WMo2S6 in P3m1, -2% uniaxial strain along [11-20]
functional: PET-OMAD-S+D3(BJ) (machine-learned potential)
strain-induced change in total energy: 5.002 meV atom⁻¹
stress along the uniaxial loading direction (positive for tension): -4.941 GPa

TaWMo2Se8 in Pmm2, applied [100]–[001] shear of +3.38%
functional: PBE+D3(BJ)
strain-induced change in total energy: 5.036 meV atom⁻¹
stress in shear: 2.346 GPa

hafnium dioxide in P4_2/nmc, -2% (001) biaxial strain
functional: DFT-PBEsol
strain-induced change in total energy: 17.79 meV atom⁻¹
average in-plane stress (tensile positive): -13.16 GPa

Hf2TiSe6, two-dimensional (2D) nanosheet, uniaxial strain ε_yy = -2%, y in-plane and ⊥ shortest lattice vector
functional: DFT-PBEsol
strain-induced change in total energy: 3.196 meV atom⁻¹
uniaxial membrane stress (negative in compression): -1.364 N/m

ordered CdS0.75Te0.25 in P3m1, -3.6% (0001) biaxial strain
functional: DFT (LDA)
strain-induced change in total energy: 21.14 meV atom⁻¹
average in-plane stress (tensile positive): -3.669 GPa

GeSb2Se2Te2, two-dimensional (2D) nanosheet, biaxial in-plane strain ε = +1.2%
functional: DFT-PBE
strain-induced change in total energy: 2.114 meV atom⁻¹
mean in-plane stress (σ_xx + σ_yy)/2 (negative in compression): 1.296 N/m

LaPd2Sb2 in P4/nmm, applied [110]–[001] shear of +2.25%
functional: PET-OMAD-S (machine-learned potential)
remark: doubtful: the cells may differ in a second way, such as a distortion that only some of them made, so their differences needn't come from the stated change
strain-induced change in total energy: -0.657 meV atom⁻¹
stress in shear: 0.368 GPa

Y2ZrO5 in Pnma, uniaxial strain ε = +2% along [001]
functional: MACE-MPA-0 (machine-learned potential)
strain-induced change in total energy: 2.244 meV atom⁻¹
stress along the uniaxial loading direction (positive for tension): 2.431 GPa

SiGe in P3m1, +1.5% uniaxial strain along [0001]
functional: Tersoff (force field)
strain-induced change in total energy: 2.423 meV atom⁻¹
stress along the uniaxial loading direction (positive for tension): 2.408 GPa

ordered MoS0.25Se1.75 in P3m1, +0.5% (0001) biaxial strain
functional: PET-OMat-S+D3(BJ) (machine-learned potential)
strain-induced change in total energy: 0.683 meV atom⁻¹
average in-plane stress (tensile positive): 1.090 GPa

HT-clinoenstatite magnesium metasilicate, uniaxial strain ε = +1% along [010]
functional: PET-OMAD-S (machine-learned potential)
strain-induced change in total energy: 0.398 meV atom⁻¹
stress along the uniaxial loading direction (positive for tension): 1.175 GPa

lanthanum(III) oxide in P6/mmm, +1% (0001) biaxial strain
functional: DFT-PBEsol
strain-induced change in total energy: 2.121 meV atom⁻¹
average in-plane stress (tensile positive): 1.676 GPa

RuWO5 in Amm2, +1.5% (100) biaxial strain
functional: DFT-PBEsol
remark: doubtful
strain-induced change in total energy: 9.078 meV atom⁻¹

enargite Cu3AsS4, +0.5% (001) biaxial strain
functional: PET-OMat-S (machine-learned potential)
strain-induced change in total energy: 0.450 meV atom⁻¹
average in-plane stress (tensile positive): 0.774 GPa

RhCo4Ni in P3m1, uniaxial strain ε = +0.75% along [1-100]
functional: PET-OMat-S (machine-learned potential)
strain-induced change in total energy: 0.574 meV atom⁻¹
stress along the uniaxial loading direction (positive for tension): 2.079 GPa

Sn2Ge2Se3Te in Pm, applied [010]–[001] shear of +2.25%
functional: rev-vdW-DF2
strain-induced change in total energy: 0.609 meV atom⁻¹
stress in shear: 0.326 GPa

TmVO4 in I41/amd, +2% uniaxial strain along [110], other dimensions held
functional: PET-OMat-S (machine-learned potential)
strain-induced change in total energy: 2.740 meV atom⁻¹
stress along the uniaxial loading direction (positive for tension): 3.205 GPa

YGaN2 in P3m1, +2.4% (0001) biaxial strain
functional: DFT-r2SCAN
remark: doubtful: it includes the strain energy of another functional's geometry
strain-induced change in total energy: 5.900 meV atom⁻¹

Co3Ni3Sn4TeS3 in Cm, uniaxial strain ε = -1.6% along [010]
functional: PET-OMAD-S (machine-learned potential)
strain-induced change in total energy: 1.381 meV atom⁻¹
stress along the uniaxial loading direction (positive for tension): -1.770 GPa

TiPtSi2 in Pmn2_1, +3% (001) biaxial strain
functional: PET-MAD-S 1.6 (machine-learned potential)
strain-induced change in total energy: 19.79 meV atom⁻¹
average in-plane stress (tensile positive): 6.449 GPa

4H-carborundum, +1.2% (0001) biaxial strain
functional: WC
strain-induced change in total energy: 4.804 meV atom⁻¹
average in-plane stress (tensile positive): 6.848 GPa

HMnO2 in P2_1/c, uniaxial strain ε = +3% along [100]
functional: PET-OMat-S (machine-learned potential)
strain-induced change in total energy: 3.620 meV atom⁻¹
stress along the uniaxial loading direction (positive for tension): 4.428 GPa

Li2CdMn3O8 in R-3m, +1.5% (11-20) biaxial strain
functional: MACE-MPA-0 (machine-learned potential)
strain-induced change in total energy: 3.026 meV atom⁻¹
average in-plane stress (tensile positive): 2.698 GPa

HfZr3O8 in I-42m, +1.5% uniaxial strain along [001]
functional: SevenNet-0+D3(BJ) (machine-learned potential)
strain-induced change in total energy: 1.705 meV atom⁻¹
stress along the uniaxial loading direction (positive for tension): 3.175 GPa

ordered W0.5Mo0.5Se2 in P-6m2, -0.75% (0001) biaxial strain
functional: DFT (LDA)
strain-induced change in total energy: 1.863 meV atom⁻¹
average in-plane stress (tensile positive): -1.865 GPa

InGa2As3 in I-4m2, -0.8% biaxial strain in the (001) plane
functional: DFT-PBEsol
strain-induced change in total energy: 1.038 meV atom⁻¹
average in-plane stress (tensile positive): -0.795 GPa

CoPd in P3m1, uniaxial strain ε = +2.4% along [0001]
functional: PET-OMat-S (machine-learned potential)
strain-induced change in total energy: 5.466 meV atom⁻¹
stress along the uniaxial loading direction (positive for tension): 5.424 GPa

AlBN2 in P3m1, under biaxial strain of +2% in the (0001) plane, other dimensions fixed
functional: PET-MAD-S 1.6 (machine-learned potential)
strain-induced change in total energy: 12.14 meV atom⁻¹
average in-plane stress (tensile positive): 11.30 GPa

SiGe7 in Pmm2, +2% biaxial strain in the (100) plane
functional: GFN1-xTB (tight binding)
strain-induced change in total energy: 6.870 meV atom⁻¹
average in-plane stress (tensile positive): 2.282 GPa

GaBNP in P-6m2, uniaxial strain ε = +0.8% along [11-20]
functional: PBEsol+D3
strain-induced change in total energy: 0.987 meV atom⁻¹
stress along the uniaxial loading direction (positive for tension): 2.859 GPa

MnFePtNi5 in P4/mmm, under biaxial strain of -1.5% in the (100) plane, other dimensions fixed
functional: DFT-PBEsol
remark: doubtful
strain-induced change in total energy: 8.765 meV atom⁻¹

Pb3CdS4 in Pmmm, +1% (001) biaxial strain
functional: DFT-PBE
strain-induced change in total energy: 1.411 meV atom⁻¹
average in-plane stress (tensile positive): 0.978 GPa